tetragonal W2IrCo (P4/mmm, No. 123), neutral Ir antisite on the W site (Ir_W), 32-atom host supercell
functional: HSE06
DOS within ~0.4 eV of EF: 0.370 states/eV per atom

Au4In7Bi (P-43m), neutral Au interstitial, 24-atom cell
functional: AM05
DOS within ~0.4 eV of EF: 0.349 states/eV per atom

tetragonal ScZrTe (P4/nmm, No. 129), Hf at the Sc position (Hf_Sc), substituted fraction x = 1/8
functional: r²SCAN
DOS within ~0.4 eV of EF: 0.643 states/eV per atom

tetragonal HfRh2Ga (I4/mmm, No. 139), Pt at the Rh position (Pt_Rh), substituted fraction x = 1/16
functional: HSE03
DOS within ~0.4 eV of EF: 0.241 states/eV per atom